DFT results

La3KTeSe2 (space group #129) | r²SCAN+rVV10 | density 4.86 g/cm³ | energy above competing phases 66 meV/atom | cohesive energy 4.83 eV/atom | states at Fermi level 0.57 per eV per atom
Na16Si7O24 (space group #1) | HSE06 | net moment 0.00 μB/atom
BaGa4O7 (space group P312) | HSE06 | least vertical distance from the electrons' band to the next, near its edge, in HSE06, up to 5 eV 2.31 eV
TaNiBe (space group P4/nmm), (111) surface | r2SCAN | work function 4.45 eV
InHf2(10-10) slab (space group #194) | r2SCAN | surface energy 1.55 J/m2
Sr15BeO32 (space group #8) | r²SCAN0 | energy of formation -2.00 eV/atom
Cs2GeTeS2 (space group #12) | r²SCAN+rVV10 | volume 36.7 Å³/atom
Co4Ga3Al (space group I4/mmm) | r2SCAN | energy of formation -0.28 eV/atom
LuBeAlO4 (space group Pnma) | r2SCAN | energy of formation -3.40 eV/atom
Cs3HfMo2(SO4)6 (space group P3) | r²SCAN+U | density 3.80 g/cm³
YLa2O4Br (space group #123) | HSE06 | theoretical band gap 3.73 eV
RhKSb (space group #129) | r²SCAN+rVV10 | net moment 0.00 μB/atom
Cu2SiTe3 (space group #9) | HSE06 | theoretical band gap 0.88 eV
In8Ge7O24(CO4) (space group Cm), no spin | r2SCAN | theoretical band gap 2.35 eV
Sc2ZrTlP2S2 (space group P63/mmc) | r2SCAN | net moment 0.00 μB/atom
CoSi2 (cobalt disilicide) (space group #123) | r2SCAN | theoretical band gap 0.00 eV
Zr5TaC6 (space group C2/c) | r2SCAN | bulk modulus 248 GPa
Rh2SiSb (space group #11) | PBEsol | energy of formation -0.66 eV/atom
ZnAgTh(0001) slab (space group #194) | r2SCAN | surface energy 1.27 J/m2
ZrHfN2IBr (space group #3) | r2SCAN | energy of formation -1.78 eV/atom
Ti4Ge3Si (space group #11) | r2SCAN | mean energy of a set of vacancies 1.68 eV
TiTa3Ni12 (space group P4/mmm) | r²SCAN, from the Fermi surface | mean plasma frequency 4.04 eV
Ti2Hg4Te3S (space group #164) | r2SCAN | volume 28.2 Å³/atom
Sc2Te3 (scandium sesquitelluride) (space group #166) | r²SCANh | net moment 0.00 μB/atom